DFT results

According to mBEEF, Bi substituting for V in CV2 (P-3m1) (16.7% Bi) has a density of states within about 0.4 eV of the Fermi level of 0.556 states/eV per atom.

At the BLYP level, a neutral germanium vacancy in Mn2CuGe (manganese copper germanide) (#123) (calculated in a cell of 32 atoms) shows a density of states within about 0.4 eV of the Fermi level of 0.802 states/eV per atom, a spin polarisation near the Fermi level of -31.57 % and a largest spin moment on one atom of 2.832 μB.

According to SG4, TiCu2Al (Fm-3m) has a density of states within about 0.4 eV of the Fermi level of 0.453 states/eV per atom.

At the DFT-LDA level, intermetallic Y2Rh3Sn5 (#4) shows a density of states within about 0.4 eV of the Fermi level of 0.444 states/eV per atom.

At the r²SCAN level, NiAs-type titanium monosulfide shows a density of states within about 0.4 eV of the Fermi level of 0.612 states/eV per atom.

At the optB86b-vdW level, ZrPtSe2Te2 (P-3m1) shows a density of states within about 0.4 eV of the Fermi level of 0.340 states/eV per atom.

At the GGA-PBEsol level, a neutral tin-on-titanium antisite in Ti3SnH (titanium tin hydride) (#221) (calculated in a cell of 35 atoms) shows a density of states within about 0.4 eV of the Fermi level of 0.888 states/eV per atom.

At the HSE level, intermetallic BaMg2AuZn (#107) shows a density of states within about 0.4 eV of the Fermi level of 0.563 states/eV per atom.